Simulation summary

Q: What does vdW-DF-cx give for Zn3In2S6 [P3m1]?
A: The ΔH<sub>f</sub> is -0.66 eV/atom.